First-principles data

Formula	Space group	System	Theory	Remark	Calculated band gap Eg [eV]
monoclinic Ge₃Si₅	Cm	uniaxial strain ε = +3% along [100]	GFN1-xTB (tight binding)	doubtful: the gap is so narrow that the bands may be crossed or inverted	0.13